First-principles data

Calculations on CH3C(CH3)NH adsorbed on the nitrogen-terminated (10-11) face of epsilon-phase TaN with detailed balance with unit sticking on rev-vdW-DF2 (remark: this method missed its lab check on binding energies) yield a log10 of the desorption rate constant in s⁻¹ (200 °C) of -12.8, a log10 of the desorption rate constant in s⁻¹ (300 °C) of -7.3 and a log10 of the desorption rate constant in s⁻¹ (400 °C) of -3.5.

With detailed balance with unit sticking on RPBE//rev-vdW-DF2, we obtain for NO on the (0001) surface of ruthenium (remark: the same calculation in rev-vdW-DF2 missed its lab check on binding energies) a log10 of the desorption rate constant in s⁻¹ (200 °C) of -6.0, a log10 of the desorption rate constant in s⁻¹ (300 °C) of -2.1 and a log10 of the desorption rate constant in s⁻¹ (400 °C) of 0.7.

Calculations on the Si-terminated (10-11) slab of hexagonal MoSi2 with adsorbed cyclic CH2CH2CH2CH2CH2CH2 with detailed balance with unit sticking on optB88-vdW//rev-vdW-DF2 (remark: the same calculation in rev-vdW-DF2 missed its lab check on binding energies) yield a log10 of the desorption rate constant in s⁻¹ (200 °C) of 9.4, a log10 of the desorption rate constant in s⁻¹ (300 °C) of 10.3 and a log10 of the desorption rate constant in s⁻¹ (400 °C) of 11.0.

Calculations on Al(N(CH3)2)(CH3)2 adsorbed on Al-terminated Al3Ta(110) with detailed balance with unit sticking on optB88-vdW//rev-vdW-DF2 (remark: the same calculation in rev-vdW-DF2 missed its lab check on binding energies; some starts fell apart, so it may be short-lived) yield a log10 of the desorption rate constant in s⁻¹ (200 °C) of -0.2, a log10 of the desorption rate constant in s⁻¹ (300 °C) of 3.2 and a log10 of the desorption rate constant in s⁻¹ (400 °C) of 5.6.

With detailed balance with unit sticking on RPBE//rev-vdW-DF2, we obtain for CH2CCHCCH adsorbed on RhAl(110) exposing both Al and Rh atoms (remark: the same calculation in rev-vdW-DF2 missed its lab check on binding energies) a log10 of the desorption rate constant in s⁻¹ (200 °C) of 0.6, a log10 of the desorption rate constant in s⁻¹ (300 °C) of 3.9 and a log10 of the desorption rate constant in s⁻¹ (400 °C) of 6.3.

Calculations on CH3CH2CHCH2 on the (211) surface of iridium with detailed balance with unit sticking on RPBE//rev-vdW-DF2 (remark: the same calculation in rev-vdW-DF2 missed its lab check on binding energies) yield a log10 of the desorption rate constant in s⁻¹ (200 °C) of 7.0, a log10 of the desorption rate constant in s⁻¹ (300 °C) of 8.8 and a log10 of the desorption rate constant in s⁻¹ (400 °C) of 10.1.

Calculations on NO adsorbed on TiN(100) exposing both N and Ti atoms with detailed balance with unit sticking on RPBE//rev-vdW-DF2 (remark: the same calculation in rev-vdW-DF2 missed its lab check on binding energies) yield a log10 of the desorption rate constant in s⁻¹ (200 °C) of 4.1, a log10 of the desorption rate constant in s⁻¹ (300 °C) of 6.3 and a log10 of the desorption rate constant in s⁻¹ (400 °C) of 7.9.

Calculations on Mo(C6H6)(CO)3 adsorbed on Mo(110) with detailed balance with unit sticking on optB88-vdW//rev-vdW-DF2 (remark: the same calculation in rev-vdW-DF2 missed its lab check on binding energies) yield a log10 of the desorption rate constant in s⁻¹ (200 °C) of -33.7, a log10 of the desorption rate constant in s⁻¹ (300 °C) of -24.3 and a log10 of the desorption rate constant in s⁻¹ (400 °C) of -17.7.